At the r2SCAN+rVV10 level, AuZn2Bi (space group Cm) (no spin) shows a ρ_calc of 11.08 g/cm³, a cohesive energy Ec of 2.55 eV atom⁻¹ and a density of states at the Fermi energy of 0.236 per eV per atom. According to r2SCAN+rVV10, Fr5InTe4 (space group P-42m) has a ρ_calc of 5.04 g/cm³ and an energy relative to the most stable decomposition products of 71 meV atom⁻¹. As measured, P3N5 (α) has a density of 2.77 g/cm³. At the r²SCAN level, triphosphorus pentanitride (space group P21/c) shows a ρ_calc of 2.99 g/cm³ and a cohesive energy Ec of 4.66 eV atom⁻¹. According to r²SCAN, ZrSi2O6 (space group P-31m) has a ρ_calc of 4.76 g/cm³, an energy relative to the most stable decomposition products of 126 meV atom⁻¹ and a cohesive energy Ec of 6.73 eV atom⁻¹. According to r2SCAN+U, molybdenum(III) oxide (space group Immm) has a ρ_calc of 6.37 g/cm³. According to r²SCAN, Zn3HfO5 (space group P63/mmc) has a ρ_calc of 7.06 g/cm³, an energy relative to the most stable decomposition products of 210 meV atom⁻¹ and a cohesive energy Ec of 4.92 eV atom⁻¹. According to r²SCAN, ordered Mg0.875Zn0.125CoN (space group P-4m2) has a ρ_calc of 4.65 g/cm³, an energy relative to the most stable decomposition products of 210 meV atom⁻¹, a cohesive energy Ec of 3.98 eV atom⁻¹ and a density of states at the Fermi energy of 0.11 per eV per atom. According to r²SCAN, NbV5AuSn (space group Pmm2) has a ρ_calc of 8.70 g/cm³, an energy relative to the most stable decomposition products of 41 meV atom⁻¹, a cohesive energy Ec of 4.67 eV atom⁻¹ and a density of states at the Fermi energy of 0.65 per eV per atom. At the r²SCAN level, Mn2AlC (space group P63/mmc) shows a ρ_calc of 5.47 g/cm³, an energy relative to the most stable decomposition products of -12 meV atom⁻¹, a cohesive energy Ec of 4.62 eV atom⁻¹ and a density of states at the Fermi energy of 0.33 per eV per atom. According to r²SCAN, In2IrO5 (space group P-1) has a ρ_calc of 8.31 g/cm³, an energy relative to the most stable decomposition products of 177 meV atom⁻¹ and a cohesive energy Ec of 4.60 eV atom⁻¹. According to r²SCAN, La3Au5Si2 (space group P21/c) has a ρ_calc of 10.49 g/cm³, an energy relative to the most stable decomposition products of 19 meV atom⁻¹, a cohesive energy Ec of 4.68 eV atom⁻¹ and a density of states at the Fermi energy of 0.53 per eV per atom. According to r2SCAN+rVV10, ZrTaV2Se6 (space group Pmc21) has a ρ_calc of 6.78 g/cm³, an energy relative to the most stable decomposition products of 45 meV atom⁻¹, a cohesive energy Ec of 5.19 eV atom⁻¹ and a density of states at the Fermi energy of 0.27 per eV per atom. At the r²SCAN level, Nb4W5Bi (space group P4/m) shows a ρ_calc of 14.27 g/cm³, an energy relative to the most stable decomposition products of 177 meV atom⁻¹, a cohesive energy Ec of 6.67 eV atom⁻¹ and a density of states at the Fermi energy of 0.48 per eV per atom. At the r2SCAN+rVV10 level, Sn2IrO6 (space group P21/c) shows a ρ_calc of 8.40 g/cm³, an energy relative to the most stable decomposition products of 41 meV atom⁻¹ and a cohesive energy Ec of 5.10 eV atom⁻¹. At the r²SCAN level, ordered Ba0.4Ca0.6O (space group P21/m) shows a ρ_calc of 4.79 g/cm³, an energy relative to the most stable decomposition products of 39 meV atom⁻¹ and a cohesive energy Ec of 5.45 eV atom⁻¹. According to r²SCAN, NbMoO2 (space group Pm) has a ρ_calc of 7.25 g/cm³, an energy relative to the most stable decomposition products of 143 meV atom⁻¹, a cohesive energy Ec of 6.39 eV atom⁻¹ and a density of states at the Fermi energy of 0.40 per eV per atom. At the r2SCAN+rVV10 level, Cr4Sb2P3 (space group P21) shows a ρ_calc of 5.65 g/cm³, an energy relative to the most stable decomposition products of 93 meV atom⁻¹, a cohesive energy Ec of 3.80 eV atom⁻¹ and a density of states at the Fermi energy of 0.61 per eV per atom. According to r2SCAN+rVV10, AlHfF7 (space group P21/c) has a ρ_calc of 5.51 g/cm³ and a cohesive energy Ec of 5.87 eV atom⁻¹. At the r²SCAN level, Be13C5N2 (space group P-3m1) shows a ρ_calc of 2.42 g/cm³ and a cohesive energy Ec of 5.32 eV atom⁻¹. According to r2SCAN+rVV10, TeSe2 (space group P-3m1) has a ρ_calc of 5.76 g/cm³, an energy relative to the most stable decomposition products of 12 meV atom⁻¹ and a cohesive energy Ec of 2.64 eV atom⁻¹. At the r²SCAN level, YMgAuO3 (space group P21/m) shows a ρ_calc of 7.21 g/cm³, an energy relative to the most stable decomposition products of 130 meV atom⁻¹ and a cohesive energy Ec of 5.49 eV atom⁻¹. At the r²SCAN level, HoAgO2 (space group R-3m) shows a ρ_calc of 7.81 g/cm³ and an energy relative to the most stable decomposition products of -2 meV atom⁻¹. According to r²SCAN, LiLa2Mg2Ge3 (space group C2/m) (non-spin-polarized) has a ρ_calc of 4.86 g/cm³, a cohesive energy Ec of 3.79 eV atom⁻¹ and a density of states at the Fermi energy of 0.034 per eV per atom. At the r2SCAN+rVV10 level, B14Se5 (space group Cmcm) shows a ρ_calc of 3.71 g/cm³, an energy relative to the most stable decomposition products of 3 meV atom⁻¹ and a cohesive energy Ec of 5.53 eV atom⁻¹. At the r2SCAN+U level, Bi3Mn3O11 (space group Pn-3) shows a ρ_calc of 8.50 g/cm³ and an energy relative to the most stable decomposition products of -24 meV atom⁻¹. At the r²SCAN level, Y2Si3O3N4 (space group P-421m) shows a ρ_calc of 4.30 g/cm³, an energy relative to the most stable decomposition products of 26 meV atom⁻¹ and a cohesive energy Ec of 6.50 eV atom⁻¹. According to r2SCAN+rVV10, ZnGa2As2 (space group Pmn21) has a ρ_calc of 5.62 g/cm³, an energy relative to the most stable decomposition products of 32 meV atom⁻¹, a cohesive energy Ec of 3.09 eV atom⁻¹ and a density of states at the Fermi energy of 0.07 per eV per atom. According to GGA-PBEsol, Fe2Ni (space group I4/mmm) has a ρ_calc of 8.70 g/cm³, an energy relative to the most stable decomposition products of 55 meV atom⁻¹ and a density of states at the Fermi energy of 0.76 per eV per atom. According to r²SCAN, PdZrO3 (space group P4/mmm) has a ρ_calc of 5.54 g/cm³, an energy relative to the most stable decomposition products of 270 meV atom⁻¹, a cohesive energy Ec of 5.87 eV atom⁻¹ and a density of states at the Fermi energy of 0.07 per eV per atom. At the r²SCAN level, BaSrZrO4 (space group C2/m) shows a ρ_calc of 5.57 g/cm³, an energy relative to the most stable decomposition products of 47 meV atom⁻¹ and a cohesive energy Ec of 6.36 eV atom⁻¹. According to r²SCAN, Ti3Si (space group I-4) has a ρ_calc of 4.38 g/cm³, an energy relative to the most stable decomposition products of 23 meV atom⁻¹, a cohesive energy Ec of 5.19 eV atom⁻¹ and a density of states at the Fermi energy of 0.90 per eV per atom. At the r2SCAN+rVV10 level, ZnGaPO (space group P21) shows a ρ_calc of 4.75 g/cm³, an energy relative to the most stable decomposition products of 61 meV atom⁻¹ and a cohesive energy Ec of 3.83 eV atom⁻¹.